Simulation summary

compound	symmetry	system	method	remark	axial hyperfine parameter b for ¹⁸³W (with A∥ = a + 2b) [MHz]
ordered Hf0.5Zr0.5O2	Pc, no. 7	Al on the Zr site next to W on the Hf site, polar orthorhombic phase, Hf and Zr in alternate (001) planes, charge -2, spin 3/2, about C1 symmetry, nucleus: W with 6 O at 2.08 to 2.24 Å, part of the defect and with the most spin	r2SCAN on HSE06 geometries	transition-metal guests' couplings missed their lab check; the orbital term is left out, and may be large; the isotropic part lacks core polarization; in a test radical the isotropic part was over 25% off the all-electron value	-1.97